Calculated properties

O(2×1)/Mo(110) with threefold-hollow adsorption at θ_O = 0.5, C atom (bonded to O and Ru) of intact adsorbed tricarbonyl(1,3-cyclohexadiene)ruthenium, areal coverage of 0.89 per square nanometer by r2SCAN ΔSCF on r2SCAN+rVV10 geometries (remark: not checked against measurements; at best metastable, as a reacted form is lower) -> core-level C 1s binding-energy shift (relative to C bonded to O and Ru in gaseous Ru(chd)(CO)3, after adding the adsorbate-free surface's work function) -1.52 eV, initial-state part of the C 1s shift (relative to C bonded to O and Ru in gaseous Ru(chd)(CO)3, after adding the adsorbate-free surface's work function) 1.01 eV, final-state (screening) part of the C 1s shift (relative to C bonded to O and Ru in gaseous Ru(chd)(CO)3, after adding the adsorbate-free surface's work function) -2.53 eV
bare monoclinic ZrO2(-111), C atom (bonded to 3 H and N; one of 4 alike) of intact adsorbed Hf(NEtMe)4, coverage 0.75 per nm² by r2SCAN ΔSCF on r2SCAN+rVV10 geometries (remark: not checked against measurements) -> C 1s binding energy shift vs. C bound to 3 H and N in gaseous TEMAH -0.78 eV, C 1s initial-state shift vs. C bonded to 3 H and N in TEMAHf vapor 0.41 eV, final-state component of ΔBE(C 1s) vs. C bound to 3 H and N in Hf(NEtMe)4(g) -1.19 eV
α-cristobalite SiO2(101) surface with 4.9 single silanol groups per nm², C atom (in C8H21HfN2O2; bonded to 2 H, N and C; one of 2 alike) of the adsorbed product of the step O-Hf(NEtMe)3* + glycol → O-Hf(NEtMe)2(OCH2CH2OH)* + HNEtMe (earlier: Hf(NEtMe)4 binds at O-H and loses NEtMe as HNEtMe), areal coverage of 0.61 per square nanometer by r2SCAN ΔSCF on r2SCAN+rVV10 geometries (remark: not checked against measurements; the product may have lower forms) -> C 1s binding energy shift relative to C bonded to 2 H, N and C in gas-phase Hf(NEtMe)4 0.00 eV, initial-state part of the C 1s shift (relative to C bonded to 2 H, N and C in gaseous Hf(NEtMe)4) 0.60 eV, final-state (screening) part of the C 1s shift (relative to C bonded to 2 H, N and C in gaseous Hf(NEtMe)4) -0.60 eV
clean Ir(111), C atom (in C14H17Ru; bonded to 2 H and 2 C; one of 2 alike) of the adsorbed product of the step Ru(EtCp)2 → C14H17Ru* + H* (Ru(EtCp)2 dissociates at a C-H bond of an ethyl's CH3), areal coverage of 0.98 per square nanometer by r2SCAN ΔSCF on r2SCAN+rVV10 geometries (remark: not checked against measurements; the product may have lower forms) -> core-level C 1s binding-energy shift (relative to C bonded to 2 H and 2 C in gaseous Ru(EtCp)2, after adding the adsorbate-free surface's work function) -0.45 eV, initial-state part of the C 1s shift (relative to C bonded to 2 H and 2 C in gaseous Ru(EtCp)2, after adding the adsorbate-free surface's work function) 1.32 eV, final-state (screening) part of the C 1s shift (relative to C bonded to 2 H and 2 C in gaseous Ru(EtCp)2, after adding the adsorbate-free surface's work function) -1.77 eV
amorphous Al2O3 with 7.2 F atoms/nm², C atom (bonded to 3 H and Al; one of 2 alike) of intact adsorbed AlMe2Cl, areal coverage of 0.90 per square nanometer by HSE06 ΔSCF on r2SCAN+rVV10 geometries (remark: not checked against measurements; one small patch, and a learned potential made the glass; the surface is metastable, as it has a lower form; a bond of the surface opens) -> C 1s core-electron binding energy shift (ΔCEBE) relative to C attached to 3 H and Al in an isolated (CH3)2AlCl molecule -0.59 eV
Ru(0001) slab with an ordered (2×2) overlayer of O adatoms in threefold hcp positions (¼ monolayer), C atom (in C10H9Ru; bonded to H, 2 C and Ru; one of 8 alike) of the adsorbed product of the step RuCp2 → C10H9Ru* + H* (RuCp2 dissociates at a C-H bond of a ring), areal coverage of 0.99 per square nanometer by r2SCAN ΔSCF on r2SCAN+rVV10 geometries (remark: not checked against measurements; the product may have lower forms; the hole is probably overscreened in this small cell; a charge-transfer final state, so the main line may lie higher) -> chemical shift of the carbon 1s binding energy relative to C with one H, 2 C and one Ru as neighbours in ruthenocene vapour, with the surface's pre-adsorption work function added -0.13 eV, final-state (screening) part of the C 1s shift (relative to C bonded to H, 2 C and Ru in gaseous RuCp2, after adding the adsorbate-free surface's work function) -1.57 eV
HfZrO4 (HZO) (Pc, monoclinic), complex formed by a carbon-for-oxygen substitution and a fluorine-for-oxygen substitution, polar orthorhombic phase, Hf and Zr in alternate (001) planes, charge -3, on the O site with 2 Hf at 2.12 to 2.24 Å and 2 Zr at 2.15 to 2.26 Å and the O site with 2 Hf at 2.04 to 2.13 Å and 1 Zr at 2.17 Å, atom: C with 2 Hf at 2.10 to 2.11 Å, 2 Zr at 2.11 to 2.13 Å and 3 O at 2.66 to 2.72 Å, part of the defect by HSE06 ΔSCF on r2SCAN geometries (remark: such values missed their lab check) -> C 1s BE shift referenced to the carbon-on-oxygen defect with charge -2 -0.03 eV
diamond (carbon), substitutional tin, charge 0, atom: C with 4 C at 1.54 to 1.57 Å, 3.0 Å from the defect by PBEsol ΔSCF on r2SCAN geometries (remark: such values missed their lab check) -> change in carbon 1s binding energy from its perfect-crystal value 0.10 eV
adsorbate-free Si(100) with buckled Si-Si dimers in a p(2×2) arrangement, C atom (bonded to 3 H and N; one of 6 alike) of intact adsorbed ZrCp(NMe2)3, areal coverage of 0.85 per square nanometer by r2SCAN ΔSCF on r2SCAN+rVV10 geometries (remark: not checked against measurements; partly dissociated, with a bond stretched by over 18%) -> C 1s binding energy shift with respect to C bound to 3 H and one N in gas-phase CpZr(NMe2)3 0.47 eV, initial-state part of the C 1s shift (relative to C bonded to 3 H and N in gaseous ZrCp(NMe2)3) 1.79 eV, final-state (screening) part of the C 1s shift (relative to C bonded to 3 H and N in gaseous ZrCp(NMe2)3) -1.32 eV
Si3N4(0001) (β phase, NH2: 6.0 nm⁻², NH: 6.0 nm⁻²), C atom (in C4H15HfN4; bonded to 3 H and N; one of 4 alike) of the adsorbed product of the step N-Hf(NMe2)3* + N2H4 → N-Hf(NMe2)2(NHNH2)* + HNMe2 (earlier: Hf(NMe2)4 binds at N-H and loses NMe2 as HNMe2), areal coverage of 0.67 per square nanometer by r2SCAN ΔSCF on r2SCAN+rVV10 geometries (remark: not checked against measurements; the product may have lower forms) -> C 1s XPS chemical shift vs. C bonded to 3 H and one N in gaseous tetrakis(dimethylamido)hafnium -1.76 eV, initial-state C 1s binding energy shift (vs. C bound to 3 H and N in gaseous TDMAH) -0.85 eV, core-hole screening contribution to the C 1s core-level shift with respect to C bound to 3 H and N in gas-phase TDMAH -0.91 eV
hydroxylated monoclinic HfO2(-111) surface (2.3 terminal OH/nm², 2.3 bridging OH/nm²), C atom (bonded to 2 H, N and C; one of 2 alike) of intact adsorbed trimethyl(pyrrolidino)silane, areal coverage of 0.76 per square nanometer by r2SCAN ΔSCF on r2SCAN+rVV10 geometries (remark: not checked against measurements) -> core-level C 1s binding-energy shift (relative to C bonded to 2 H, N and C in gaseous SiMe3(NC4H8)) -0.35 eV, initial-state part of the C 1s shift (relative to C bonded to 2 H, N and C in gaseous SiMe3(NC4H8)) 0.88 eV, final-state (screening) part of the C 1s shift (relative to C bonded to 2 H, N and C in gaseous SiMe3(NC4H8)) -1.23 eV
hydroxylated MgO(111), with 13.1 bridging OH per nm², C atom (bonded to 3 H and Al; one of 3 alike) of intact adsorbed AlMe3, coverage 1.09 per nm² by PBEsol ΔSCF on r2SCAN+rVV10 geometries (remark: not checked against measurements) -> C 1s binding energy shift relative to C bonded to 3 H and Al in gas-phase trimethylaluminum -3.06 eV